Computed values

* trigonal In₃BN₃P in P3m1, (112̄0) in-plane biaxial strain of -1%: DFT-r2SCAN ε⊥ (normal to the (112̄0) plane) 0.794 %
* hcp Fe in P6₃/mmc, (112̄0) in-plane biaxial strain of -0.75%: DFT-r2SCAN ε⊥ (normal to the (112̄0) plane) 0.485 %
* BaIrF6 in R-3m, +1.5% biaxial strain in the (11-20) plane: DFT-r2SCAN (remark: doubtful: the cells may be in different spin or electronic states, so their differences needn't come from the stated change) ε⊥ (normal to the (112̄0) plane) -1.581 %
* LaYCu2S4 in P-3m1, -0.75% biaxial strain in the (11-20) plane: DFT-r2SCAN ε⊥ (normal to the (112̄0) plane) 0.880 %
* trigonal AlSiCN in P3m1, (112̄0) in-plane biaxial strain of -3%: DFT-r2SCAN ε⊥ (normal to the (112̄0) plane) 1.565 %
* trigonal Rb₂LiAlF₆ in P3̄m1, (112̄0) in-plane biaxial strain of -3%: DFT-HSE06 ε⊥ (normal to the (112̄0) plane) 1.521 %
* gray antimony (Sb), (112̄0) in-plane biaxial strain of +0.5%: DFT-r2SCAN ε⊥ (normal to the (112̄0) plane) -0.273 %
* HgMg3Se3Te in P3m1, +1.2% biaxial strain in the (11-20) plane: DFT-HSE06 ε⊥ (normal to the (112̄0) plane) -1.153 %
* trigonal CdZn₂S₃ in P3m1, (112̄0) in-plane biaxial strain of +1.6%: DFT-PBEsol ε⊥ (normal to the (112̄0) plane) -1.325 %
* trigonal VTaCSe₂ in P3m1, (112̄0) in-plane biaxial strain of -0.75%: r²SCAN+D3(BJ) ε⊥ (normal to the (112̄0) plane) 0.195 %
* In2Se in P-3m1, -1.5% biaxial strain in the (11-20) plane: DFT-r2SCAN ε⊥ (normal to the (112̄0) plane) 1.109 %
* rhombohedral In₂Ga₃P₃As₂ in R3m, (112̄0) in-plane biaxial strain of +1%: DFT-r2SCAN ε⊥ (normal to the (112̄0) plane) -0.569 %
* trigonal Zr₃C₂ in P3̄m1, (112̄0) in-plane biaxial strain of +0.75%: DFT-r2SCAN ε⊥ (normal to the (112̄0) plane) -0.358 %
* hexagonal Cd₂MnS₃ in P6₃mc, (112̄0) in-plane biaxial strain of +2%: DFT-HSE06 (remark: not the ground state) ε⊥ (normal to the (112̄0) plane) -2.044 %
* hcp Lu, (112̄0) in-plane biaxial strain of +2%: DFT-r2SCAN ε⊥ (normal to the (112̄0) plane) -1.062 %
* wurtzite CdSe in P63mc, -1% biaxial strain in the (11-20) plane: DFT-r2SCAN ε⊥ (normal to the (112̄0) plane) 1.159 %
* trigonal Pt₃Au₂ in P3̄m1, (112̄0) in-plane biaxial strain of +2%: DFT-r2SCAN ε⊥ (normal to the (112̄0) plane) -1.798 %
* trigonal Ba₃Sc₂ZrO₉ in P3̄m1, (112̄0) in-plane biaxial strain of +1.5%: DFT-r2SCAN ε⊥ (normal to the (112̄0) plane) -1.154 %
* InBiO2 in P63/mmc, -2.4% biaxial strain in the (11-20) plane: DFT-r2SCAN ε⊥ (normal to the (112̄0) plane) 2.584 %
* trigonal MgLaCuP₂ in P3m1, (112̄0) in-plane biaxial strain of -0.8%: DFT-r2SCAN ε⊥ (normal to the (112̄0) plane) 0.520 %
* cinnabar-type HgSe in P3₂21, (112̄0) in-plane biaxial strain of +3%: r²SCAN+D3(BJ) ε⊥ (normal to the (112̄0) plane) -1.650 %
* trigonal InGa₃P₃Sb in P3m1, (112̄0) in-plane biaxial strain of +1.6%: DFT-r2SCAN ε⊥ (normal to the (112̄0) plane) -0.967 %
* hexagonal NiGaO₃ in P6₃/mmc, (112̄0) in-plane biaxial strain of -1%: DFT-PBEsol ε⊥ (normal to the (112̄0) plane) 1.138 %
* trigonal BaSi₂ in P3̄m1, (112̄0) in-plane biaxial strain of -0.75%: DFT-r2SCAN ε⊥ (normal to the (112̄0) plane) 0.381 %